formula & space group & case & method & remark & ⁴⁵Sc isotropic hfc constant [MHz] & axial ⁴⁵Sc HFC parameter b (A$_∥$ = A$_{iso}$ + 2b) [MHz] \\
\hline
4H-SiC & P6$_3$mc & complex of a scandium atom occupying a silicon lattice site and a boron atom occupying a silicon lattice site, 4H polytype, charge -1, spin 1/2, on the hexagonal site of Si and the quasi-cubic site of Si, about Cs symmetry, nucleus: Sc with 5 C at 2.09 to 2.81 Å, part of the defect, 2.15 Å from the atom with the most spin & HSE06 & transition-metal guests' couplings missed their lab check & 103 & 31.7 \\